Computed values

MgAl$_{2}$Te$_{2}$Se$_{2}$ (space group C2) was studied in r2SCAN with spin–orbit coupling, where its spin splitting of the valence band equals 0.00 meV, its linear-in-k valence-band spin-splitting parameter equals 0.10 eV Å, its spin splitting of the conduction band equals 0.00 meV and its spin-splitting parameter α of the conduction band equals 0.09 eV Å. Within r2SCAN with spin–orbit coupling, CsGeSb (space group P3m1) is found to have a spin splitting of the valence band of 230 meV and a spin splitting of the conduction band of 79 meV.